Computed values

Crystal; System; Functional; Remark; log10 of the reaction rate per free site in s⁻¹ from the gas phase at 1 Torr and 25 °C; log10 of the reaction rate per free site in s⁻¹ from the gas phase at 1 Torr and 250 °C; log10 of the reaction rate per free site in s⁻¹ from the gas phase at 1 Torr and 600 °C
α-cristobalite SiO2(101) surface with 4.9 NH2 groups per nm²; etch step (*O)3Si(NH2) + HCl(g) → (*O)3SiCl + NH3(g) (HCl replacing NH2), 1.63 nm² supercell; transition-state theory on HSE06-D3(BJ)//r²SCAN+rVV10 with a ωB97M-V cluster correction; "r2SCAN+rVV10 missed its lab check on barriers; a higher saddle may lie on the way; a lower path may exist; the saddle covers only a later part of the step; the surface is metastable, as it has a lower form"; -7.9; -3.3; -0.9